Computed values

With r2SCAN+D3(BJ), we obtain for In8Te2Se3S3 (space group Cm, #8) a m_h* (harmonic average over directions) of 0.262 mₑ.
With optB86b-vdW, we obtain for vacancy-ordered double perovskite Rb2WCl6 (space group Fm-3m, #225) (-2% biaxial strain parallel to (111)) a density of states N(E) averaged over approximately E_F ± 0.2 eV of 1.118 states/eV per atom.
Calculations on SiO2 (space group Ima2, #46) (+0.5% biaxial strain parallel to (001)) with GGA-PBEsol yield a density of 1.818 g/cm3, an average nearest-neighbour interatomic distance of 1.627 Å, a d_min(Si–first shell) of 1.621 Å, a longest center-to-vertex distance in the Si coordination polyhedron of 1.635 Å and an out-of-plane strain ε_⊥ for the (001) orientation of 0.046 %. Experimentally, unstrained SiO2 (phase not stated) has a density of 2.65 g/cm³ (crystalline).
Calculations on intermetallic CoTa2 (space group Fm-3m, #225) (lattice fixed to that of CoCu2) with GGA-PBEsol yield a lowest zone-centre optic mode frequency (negative when imaginary) of 231.3 cm⁻¹.
With WC, we obtain for a nanosheet of CrPCl (in-plane uniaxial ε = +2%, ⊥ shortest lattice translation) a total magnetic moment per atom of 0.7 μ_B/atom.
Calculations on Rh2O3(II)-type Ga2O3 ((001) in-plane biaxial strain of +2.4%, no out-of-plane cell relaxation) with SevenNet-0 (machine-learned potential) yield a strain energy E_s of 15.99 meV/atom and an average in-plane stress (tensile positive) of 10.27 GPa.
With GGA-PBEsol, we obtain for indium chromium oxide (In6CrO12) (space group R-3, #148) (remark: doubtful) a m_h* (harmonic average over directions) of 6.329 mₑ.
With PET-OMAD-S (machine-learned potential), we obtain for Ga5P2As2Sb (space group I-4m2, #119) (+3.6% biaxial strain parallel to (001)) a strain energy E_s of 16.91 meV/atom and an average in-plane stress (tensile positive) of 3.129 GPa.
With MACE-MPA-0 (machine-learned potential), we obtain for RbKPb2Cl6 (space group P4/mmm) a lowest zone-centre optic mode frequency (negative when imaginary) of -49.93 cm⁻¹.
With PBE+D3(BJ), we obtain for AgCuF4 (space group P21/c) (+3.6% shear strain between [001] and [010]) (remark: doubtful) a longest center-to-vertex distance in the F coordination polyhedron of 1.869 Å.
With GGA-PBE, we obtain for a nanosheet of W3Se5S (remark: doubtful) an ionization energy of 5.3 eV.
With MACE-MPA-0 (machine-learned potential), we obtain for indium silver oxide (InAgO) (space group Cmme, #67) a volume of 20 Å3/atom.
Calculations on a sheet of MnFeP2Te6 with HSE yield a total magnetic moment per atom of 0.5 μ_B/atom.
With LDA, we obtain for zinc-blende BeSe (under uniaxial strain of +2% in the [110] direction) a volume of 17 Å3/atom.
With MACE-MPA-0 (machine-learned potential), we obtain for Os4GeSi3 (space group R3) (+3% biaxial strain in the (11-20) plane, other dimensions held) a strain energy E_s of 28.16 meV/atom and an average in-plane stress (tensile positive) of 10.78 GPa.
With rev-vdW-DF2, we obtain for Sn2S3Se (space group P3m1, #156) a volume of 23 Å3/atom.